Relaxed structures from a DFT study of the etch step (*Si)2(*SiH)Ge(OH) + H2O(g) + H2O(g) → (*Si)2Ge(OH)2 + *SiH2 + H2O(g) (H2O breaking the Ge-Si dimer bond, with a second H2O as the proton's relay) on Si0.5Ge0.5(100)-(2×1), with one H on each dimer atom

They can include metastable forms, forms that only their symmetry keeps from distorting, and reference structures, such as a clean host or a free molecule. Many lattices were held, and may come from another functional. Learned potentials proposed many of the starting structures, and made any amorphous part.

A slab (28 Ge, 28 H, 3 O and 28 Si atoms), relaxed in r2SCAN+rVV10 with the first 32 atoms held:
87
Lattice="11.0667 0 0 0 11.0667 0 0 0 27.5" pbc="T T F"
H 3.598 0.842 6.015
H 9.121 0.841 6.005
H 4.704 1.916 6.021
H 10.257 1.954 6.036
H 0.807 3.582 6.037
H 6.372 3.599 6.017
H 1.93 4.685 6.029
H 7.483 4.721 6.046
H 9.133 6.326 6.044
H 3.584 6.371 6
H 4.724 7.489 6.036
H 10.237 7.505 6.044
H 0.831 9.102 6.049
H 6.342 9.119 6.042
H 1.928 10.234 6.017
H 7.467 10.225 6.018
Ge 2.767 0 6.959
Ge 8.3 0 6.959
Si 0 2.767 6.959
Ge 5.533 2.767 6.959
Ge 2.767 5.533 6.959
Si 8.3 5.533 6.959
Si 0 8.3 6.959
Si 5.533 8.3 6.959
Si 1.383 1.383 8.343
Ge 6.917 1.383 8.343
Si 4.15 4.15 8.343
Ge 9.683 4.15 8.343
Si 1.383 6.917 8.343
Si 6.917 6.917 8.343
Ge 4.15 9.683 8.343
Ge 9.683 9.683 8.343
Si 2.723 2.808 9.674
Si 0.054 5.511 9.707
Ge 5.532 5.535 9.725
Ge 2.751 8.281 9.744
Si 8.256 8.301 9.69
Si 5.549 11.047 9.719
Ge 11.064 0.046 9.764
Ge 8.332 2.743 9.79
Ge 4.115 1.385 10.992
Ge 9.665 6.898 10.993
Si 1.368 4.123 11.139
Si 6.933 4.165 11.067
Si 1.396 9.704 11.065
Si 9.717 1.403 11.233
Ge 4.157 6.92 11.225
Ge 6.905 9.664 11.177
Ge 5.535 2.775 12.375
Si 8.28 5.538 12.368
Ge 11.055 8.322 12.374
Si 2.768 11.053 12.369
Ge 8.338 0.002 12.639
Si 0.039 2.759 12.587
Ge 2.729 5.491 12.621
Si 5.528 8.305 12.649
Si 1.459 1.284 13.832
Si 6.97 6.829 13.842
Ge 6.83 1.44 13.948
Ge 9.638 4.233 13.868
Ge 1.288 6.979 13.942
Si 9.791 9.635 13.915
Si 4.079 9.773 13.851
Ge 4.227 4.079 13.961
Si 4.998 0.448 15.125
Si 6.067 5.076 15.135
Ge 8.805 7.789 15.073
Ge 2.265 8.869 15.144
Si 0.516 10.594 15.091
Ge 3.262 2.174 15.158
Ge 7.781 3.323 15.185
Si 10.537 6.037 15.157
H 5.347 0.035 16.515
H 5.705 5.497 16.52
H 0.164 11.01 16.481
H 2.829 2.514 16.603
H 8.182 2.966 16.634
H 10.882 5.646 16.55
H 2.668 8.531 16.598
O 8.294 8.339 16.733
H 7.9 7.568 17.183
H 9.699 8.204 17.848
O 8.307 5.885 17.981
H 9.093 6.284 18.403
O 10.328 7.727 18.434
H 7.888 5.33 18.644
H 10.547 8.34 19.14

A slab (28 Ge, 28 H, 3 O and 28 Si atoms), relaxed in r2SCAN+rVV10 with the first 32 atoms held:
87
Lattice="11.0667 0 0 0 11.0667 0 0 0 27.5" pbc="T T F"
H 3.598 0.842 6.015
H 9.121 0.841 6.005
H 4.704 1.916 6.021
H 10.257 1.954 6.036
H 0.807 3.582 6.037
H 6.372 3.599 6.017
H 1.93 4.685 6.029
H 7.483 4.721 6.046
H 9.133 6.326 6.044
H 3.584 6.371 6
H 4.724 7.489 6.036
H 10.237 7.505 6.044
H 0.831 9.102 6.049
H 6.342 9.119 6.042
H 1.928 10.234 6.017
H 7.467 10.225 6.018
Ge 2.767 0 6.959
Ge 8.3 0 6.959
Si 0 2.767 6.959
Ge 5.533 2.767 6.959
Ge 2.767 5.533 6.959
Si 8.3 5.533 6.959
Si 0 8.3 6.959
Si 5.533 8.3 6.959
Si 1.383 1.383 8.343
Ge 6.917 1.383 8.343
Si 4.15 4.15 8.343
Ge 9.683 4.15 8.343
Si 1.383 6.917 8.343
Si 6.917 6.917 8.343
Ge 4.15 9.683 8.343
Ge 9.683 9.683 8.343
Si 2.723 2.81 9.674
Si 0.055 5.512 9.707
Ge 5.53 5.535 9.724
Ge 2.748 8.281 9.746
Si 8.258 8.301 9.69
Si 5.55 11.048 9.719
Ge 11.065 0.044 9.765
Ge 8.333 2.74 9.79
Ge 4.114 1.385 10.99
Ge 9.668 6.901 10.993
Si 1.368 4.126 11.14
Si 6.932 4.162 11.062
Si 1.392 9.701 11.071
Si 9.719 1.399 11.234
Ge 4.152 6.919 11.226
Ge 6.91 9.666 11.175
Ge 5.533 2.777 12.375
Si 8.283 5.533 12.356
Ge 11.054 8.319 12.392
Si 2.768 11.055 12.365
Si 0.041 2.759 12.582
Ge 2.722 5.495 12.632
Si 5.527 8.309 12.639
Ge 8.344 11.063 12.646
Si 1.457 1.282 13.828
Si 6.965 6.823 13.822
Si 4.075 9.77 13.844
Ge 6.832 1.442 13.945
Ge 9.643 4.237 13.857
Si 9.791 9.63 13.941
Ge 4.223 4.076 13.965
Ge 1.293 6.989 13.97
Si 4.997 0.447 15.113
Si 6.07 5.074 15.126
Ge 8.8 7.75 15.076
Si 0.525 10.599 15.103
Ge 3.257 2.17 15.16
Ge 7.789 3.325 15.178
Si 10.541 6.025 15.172
Ge 2.275 8.881 15.17
H 5.35 0.025 16.503
H 5.731 5.511 16.514
H 0.176 11.052 16.48
H 2.829 2.505 16.607
H 8.194 2.985 16.63
H 10.845 5.584 16.557
H 2.724 8.555 16.606
H 7.271 8.404 16.742
O 8.205 8.17 16.777
O 11.016 8.345 17.467
H 10.245 8.925 17.493
H 8.685 6.959 18.04
H 10.703 7.571 17.968
O 9.257 6.383 18.587
H 8.894 6.424 19.476

A slab (28 Ge, 28 H, 3 O and 28 Si atoms), relaxed in r2SCAN+rVV10 with the first 32 atoms held:
87
Lattice="11.0667 0 0 0 11.0667 0 0 0 27.5" pbc="T T F"
H 3.598 0.842 6.015
H 9.121 0.841 6.005
H 4.704 1.916 6.021
H 10.257 1.954 6.036
H 0.807 3.582 6.037
H 6.372 3.599 6.017
H 1.93 4.685 6.029
H 7.483 4.721 6.046
H 9.133 6.326 6.044
H 3.584 6.371 6
H 4.724 7.489 6.036
H 10.237 7.505 6.044
H 0.831 9.102 6.049
H 6.342 9.119 6.042
H 1.928 10.234 6.017
H 7.467 10.225 6.018
Ge 2.767 0 6.959
Ge 8.3 0 6.959
Si 0 2.767 6.959
Ge 5.533 2.767 6.959
Ge 2.767 5.533 6.959
Si 8.3 5.533 6.959
Si 0 8.3 6.959
Si 5.533 8.3 6.959
Si 1.383 1.383 8.343
Ge 6.917 1.383 8.343
Si 4.15 4.15 8.343
Ge 9.683 4.15 8.343
Si 1.383 6.917 8.343
Si 6.917 6.917 8.343
Ge 4.15 9.683 8.343
Ge 9.683 9.683 8.343
Si 2.721 2.808 9.674
Si 0.054 5.509 9.706
Ge 5.535 5.535 9.727
Ge 2.754 8.28 9.744
Si 8.256 8.297 9.689
Si 5.549 11.044 9.718
Ge 11.064 0.049 9.764
Ge 8.332 2.747 9.792
Ge 4.114 1.383 10.987
Ge 9.66 6.891 10.993
Si 1.366 4.124 11.141
Si 6.936 4.169 11.076
Si 1.397 9.705 11.059
Si 9.718 1.409 11.234
Ge 4.161 6.919 11.228
Ge 6.905 9.658 11.175
Ge 5.532 2.772 12.369
Si 8.283 5.539 12.389
Ge 11.057 8.317 12.359
Si 2.767 11.054 12.365
Ge 8.335 0.002 12.626
Si 0.036 2.768 12.598
Ge 2.73 5.488 12.62
Si 5.535 8.299 12.657
Si 1.461 1.287 13.831
Si 4.079 9.772 13.847
Ge 6.834 1.443 13.937
Ge 9.628 4.228 13.901
Si 6.972 6.827 13.873
Ge 1.281 6.977 13.931
Si 9.792 9.634 13.892
Ge 4.228 4.075 13.957
Si 5 0.449 15.113
Si 6.062 5.057 15.147
Ge 8.824 7.793 15.095
Ge 2.259 8.869 15.13
Si 0.51 10.595 15.077
Ge 3.263 2.174 15.158
Ge 7.773 3.305 15.214
Si 10.543 6.041 15.177
H 5.357 0.028 16.501
H 5.661 5.478 16.519
H 0.15 11 16.468
H 2.834 2.51 16.604
H 8.161 2.885 16.641
H 10.957 5.675 16.557
H 2.653 8.528 16.588
O 8.352 8.341 16.788
H 8.031 9.25 16.762
O 8.316 5.516 17.504
H 7.627 6.186 17.583
H 9.046 5.91 18.019
H 9.55 7.914 18.102
H 10.962 7.49 18.569
O 10.027 7.363 18.753

A slab (28 Ge, 28 H, 3 O and 28 Si atoms), relaxed in r2SCAN+rVV10 with the first 32 atoms held:
87
Lattice="11.0667 0 0 0 11.0667 0 0 0 27.5" pbc="T T F"
H 3.598 0.842 6.015
H 9.121 0.841 6.005
H 4.704 1.916 6.021
H 10.257 1.954 6.036
H 0.807 3.582 6.037
H 6.372 3.599 6.017
H 1.93 4.685 6.029
H 7.483 4.721 6.046
H 9.133 6.326 6.044
H 3.584 6.371 6
H 4.724 7.489 6.036
H 10.237 7.505 6.044
H 0.831 9.102 6.049
H 6.342 9.119 6.042
H 1.928 10.234 6.017
H 7.467 10.225 6.018
Ge 2.767 0 6.959
Ge 8.3 0 6.959
Si 0 2.767 6.959
Ge 5.533 2.767 6.959
Ge 2.767 5.533 6.959
Si 8.3 5.533 6.959
Si 0 8.3 6.959
Si 5.533 8.3 6.959
Si 1.383 1.383 8.343
Ge 6.917 1.383 8.343
Si 4.15 4.15 8.343
Ge 9.683 4.15 8.343
Si 1.383 6.917 8.343
Si 6.917 6.917 8.343
Ge 4.15 9.683 8.343
Ge 9.683 9.683 8.343
Si 2.723 2.811 9.673
Si 0.056 5.513 9.706
Ge 5.529 5.535 9.724
Ge 2.747 8.281 9.747
Si 8.259 8.302 9.689
Si 5.551 11.047 9.718
Ge 11.065 0.042 9.766
Ge 8.334 2.738 9.789
Ge 4.114 1.386 10.985
Ge 9.671 6.903 10.992
Si 1.369 4.127 11.139
Si 6.932 4.161 11.06
Si 1.389 9.699 11.075
Si 9.719 1.398 11.235
Ge 4.151 6.919 11.226
Ge 6.913 9.668 11.173
Si 8.284 5.535 12.35
Ge 5.532 2.777 12.371
Ge 11.05 8.317 12.401
Si 2.768 11.058 12.36
Si 0.042 2.76 12.58
Ge 2.72 5.495 12.635
Si 5.529 8.311 12.632
Ge 8.347 11.061 12.649
Si 1.461 1.286 13.826
Si 6.971 6.828 13.814
Si 4.081 9.774 13.832
Ge 6.83 1.439 13.942
Ge 9.644 4.241 13.85
Ge 4.224 4.077 13.961
Ge 1.293 6.987 13.981
Si 9.786 9.627 13.955
Si 4.996 0.446 15.112
Si 6.07 5.081 15.115
Ge 8.79 7.753 15.098
Si 0.533 10.597 15.094
Ge 3.261 2.172 15.158
Ge 7.786 3.329 15.161
Si 10.529 6.029 15.176
Ge 2.29 8.881 15.161
H 5.347 0.023 16.501
H 5.736 5.512 16.505
H 0.195 11.046 16.478
H 2.833 2.504 16.605
H 8.193 2.999 16.618
H 10.817 5.57 16.562
H 2.76 8.573 16.593
H 7.188 8.299 16.722
O 8.137 8.139 16.772
O 0.085 8.198 17.347
H 10.962 9.091 17.651
H 10.633 7.626 17.953
H 8.697 7.199 18.152
H 9.182 5.876 18.799
O 9.29 6.83 18.842

A slab (28 Ge, 26 H, 2 O and 28 Si atoms), relaxed in r2SCAN+rVV10 with the first 32 atoms held:
84
Lattice="11.0667 0 0 0 11.0667 0 0 0 27.5" pbc="T T F"
H 3.598 0.842 6.015
H 9.121 0.841 6.005
H 4.704 1.916 6.021
H 10.257 1.954 6.036
H 0.807 3.582 6.037
H 6.372 3.599 6.017
H 1.93 4.685 6.029
H 7.483 4.721 6.046
H 9.133 6.326 6.044
H 3.584 6.371 6
H 4.724 7.489 6.036
H 10.237 7.505 6.044
H 0.831 9.102 6.049
H 6.342 9.119 6.042
H 1.928 10.234 6.017
H 7.467 10.225 6.018
Ge 2.767 0 6.959
Ge 8.3 0 6.959
Si 0 2.767 6.959
Ge 5.533 2.767 6.959
Ge 2.767 5.533 6.959
Si 8.3 5.533 6.959
Si 0 8.3 6.959
Si 5.533 8.3 6.959
Si 1.383 1.383 8.343
Ge 6.917 1.383 8.343
Si 4.15 4.15 8.343
Ge 9.683 4.15 8.343
Si 1.383 6.917 8.343
Si 6.917 6.917 8.343
Ge 4.15 9.683 8.343
Ge 9.683 9.683 8.343
Si 2.722 2.808 9.674
Si 0.057 5.509 9.706
Ge 5.555 5.525 9.728
Ge 2.739 8.286 9.741
Si 8.252 8.305 9.691
Si 5.548 11.048 9.719
Ge 0.005 0.025 9.765
Ge 8.326 2.757 9.787
Ge 4.115 1.386 10.992
Ge 9.662 6.897 10.986
Si 1.369 4.124 11.14
Si 6.962 4.181 11.11
Si 1.378 9.675 11.103
Si 9.712 1.399 11.191
Ge 4.164 6.924 11.179
Ge 6.903 9.67 11.18
Ge 5.54 2.778 12.379
Si 8.324 5.572 12.425
Ge 11.017 8.277 12.43
Si 2.762 11.05 12.368
Si 0.017 2.738 12.55
Ge 8.335 0.037 12.619
Ge 2.755 5.513 12.585
Si 5.499 8.305 12.621
Si 1.451 1.296 13.81
Si 6.921 6.835 13.835
Ge 4.219 4.089 13.944
Ge 9.664 4.201 13.882
Si 9.789 9.686 13.905
Si 4.084 9.786 13.851
Ge 6.824 1.444 13.962
Ge 1.319 6.959 13.952
Si 4.987 0.461 15.133
Ge 3.254 2.182 15.127
Si 6.054 5.073 15.138
Ge 8.235 8.353 15.136
Ge 2.271 8.878 15.137
Si 0.526 10.613 15.088
Ge 7.78 3.328 15.191
Si 0.171 5.341 15.269
H 1.209 4.318 15.585
O 7.124 9.615 15.814
H 5.703 5.5 16.524
H 0.172 11.021 16.48
H 5.217 0.138 16.567
H 2.814 2.525 16.568
H 8.175 2.991 16.646
H 10.684 5.824 16.553
O 8.805 7.463 16.588
H 2.667 8.549 16.596
H 6.658 9.262 16.583
H 9.466 7.963 17.079
